Simulation summary

* Na₂PbSnCl₆ (space group R3, #146): HSE calculated min. direct gap 4.262 eV